* 1L-NbOCl2 in the NbOI2-type phase, ε_biaxial = -1%, optimised from a polar initial guess: r²SCAN+rVV10 (remark: not checked against measurements) cell length along the metal-oxygen chain axis 3.827 Å, lattice parameter along the halogen-bridged axis 6.613 Å, geometric thickness (between the outermost planes of atomic centers) 3.92 Å, metal–metal dimerization (long minus short M–M distance across the halogen bridges) 0.797 Å, in-plane electric polarisation (P_2D) 101 pC/m, metal-ion effective charge averaged over its polar off-centering 10.2 e